We ran r2SCAN on the B-type CoSi2 contact to 3 × 10²⁰ cm⁻³ doped Si with 1/3 monolayer of B in atomic plane 2 and found that its penetration of E_F into the bands of the slab is 0.085 eV, its log10 of the n-type specific contact resistivity is -8.16 Ω cm² and its log₁₀(p-type contact resistivity ρ_c) is -9.23 Ω cm².